antipolar o-ZrO2 (Pbca) with 6.25% Gd cation substitution compensated by 1.56% vacancies on the O sublattice, on a (001) polar-phase template at 0% epitaxial strain, in its own energetically favored orientation, one Zr30Gd2O63 quasirandom configuration by DFT-LDA (remark: not checked against measurements) => relative energy with respect to the ferroelectric Pca2_1 film -6.6 meV per formula unit
the gas-phase ion-pair formation e⁻ + ZrF4 → ZrF3⁺ + F⁻ + e⁻ by ωB97M-V//ωB97X-D3(BJ) (remark: not checked against measurements) => thermodynamic energy threshold E_thr at 0 K 11.26 eV
HfZrO4 (Pc), C on O's site next to Si on Hf's site, an ordered alloy, in its lowest form at each charge by DD-r²SCAN (remark: the supercell may bias an open shell's anisotropy; not checked against measurements) => lowest diagonal component of the elastic dipole tensor in its principal axes, for charge state +1 and a Fermi level at the valence band edge (positive if it swells the crystal) -0.4 eV, elastic dipole tensor, middle principal component, q = +1, E_F at VBM, positive if the defect expands the lattice 3.1 eV, most positive principal value of the elastic dipole tensor for charge state +1, Fermi level pinned at the VBM (positive for an expansive defect) 13.2 eV
amorphous mixed oxide of indium, gallium and zinc in the atomic proportions 3:1:1, O atom (bonded to 2 In and 2 Ga at 1.99 to 2.38 Å), melt-quench model no. 2, without defects by r²SCAN with semicore states (remark: such values missed their lab check; a learned potential made the glass) => C_Q (e²qQ/h) of ¹⁷O 2.92 MHz